When Rb2LiPdF6 (space group I4/mmm) is calculated with r²SCAN, the Curie–Weiss temperature is -5.6 K.
We ran r²SCAN on Ca2Fe2P2N (space group C2/m) and found that its Curie–Weiss temperature is -1470 K.